Cl2N2SbV (R3m), free-standing 2D crystal, 2 layers by PBE+D3(BJ) (remark: doubtful) -> vacuum work function 5.80 eV
hafnium zirconate (HfZrO4) (Cmmm), gallium substitutional on zirconium, 12.5% Ga by DFT-PBE -> theoretical widest gap in the density of states around E_F 3.530 eV, theoretical E_LUMO − E_HOMO 0.000 eV